HSE06 gives Tutton's salt Rb₂Cr(SO₄)₂·6H₂O a computed energy band gap of 3.9 eV.
r2SCAN gives BaLaPd₈B₂ (barium lanthanum palladium boride) in No. 191 a computed energy band gap of 0.0 eV.
r2SCAN predicts that Ag₉AlS₆ (silver aluminum sulfide) in No. 1 has a computed energy band gap of 0.5 eV.
HSE06 predicts that LaAgF4 in P4/mmm has a computed energy band gap of 4.8 eV.
HSE06 predicts that FeZr₆N₄ (iron zirconium nitride) in No. 63 has a computed energy band gap of 0.0 eV.
HSE06 predicts that thiospinel MgCr₂S₄ has a computed energy band gap of 2.4 eV.
HSE06 gives CsPbVI₆ (cesium lead vanadium iodide) in No. 1 a computed energy band gap of 1.8 eV.
r2SCAN+rVV10 predicts that 6H hexagonal perovskite RbMgCl₃ has a computed energy band gap of 5.7 eV.
HSE06 predicts that Ba₄Ru₃PoO₁₂ in No. 12 has a computed energy band gap of 1.5 eV.
HSE06 predicts that K₂Bi₈Se₁₃ (potassium bismuth selenide) in No. 12 has a computed energy band gap of 1.3 eV. Experimentally, K2Bi8Se13 (phase not stated) has a band gap of 0.76 eV.
HSE06 predicts that KLiPbO₂ (potassium lithium lead oxide) in No. 12 has a computed energy band gap of 3.3 eV.
HSE06 predicts that YInSi in Cmcm has a computed energy band gap of 0.0 eV.
r2SCAN gives AgAuSe (silver gold selenide) in No. 63 a computed energy band gap of 0.7 eV.
HSE06 predicts that Ir2Pt in I4/mmm has a computed energy band gap of 0.0 eV.
HSE06 gives Fr₃MoH₈ (francium molybdenum hydride) in No. 121 a computed energy band gap of 2.7 eV.
HSE06 gives MgNbRuIr intermetallic in No. 216 a computed energy band gap of 0.0 eV.
r2SCAN+U predicts that BiZnFeO₅ (bismuth zinc iron oxide) in No. 14 has a computed energy band gap of 0.6 eV.
r2SCAN gives ZnSbF₆ in No. 148 a computed energy band gap of 0.0 eV.
HSE06 predicts that K2CaCdAs2 in P-4m2 has a computed energy band gap of 1.4 eV.
HSE06 predicts that Cs₂ZnBr₄ (cesium zinc bromide) in No. 62 has a computed energy band gap of 5.2 eV.
HSE06 predicts that Li2Tl2GeTe4 in Fmm2 has a computed energy band gap of 1.0 eV.
HSE06 predicts that Y₂GeTaN₅ in No. 36 has a computed energy band gap of 1.1 eV.
r2SCAN gives Ca₂Ni₄Ge₃P in No. 115 a computed energy band gap of 0.0 eV.
HSE06 predicts that Cs₃Rb₂AgCl₆ (cesium rubidium silver chloride) in No. 12 has a computed energy band gap of 4.7 eV.